germanium disulfide (GeS2) in #152 (-1.5% biaxial strain in the (0001) plane) was studied in HSE06 hybrid DFT, where its strain normal to the (0001) plane equals 0.424 %.

Within HSE06 hybrid DFT, Ga2PdRhTi2 in #187 is found to have a density of states within about 0.2 eV of the Fermi level of 0.351 states/eV per atom.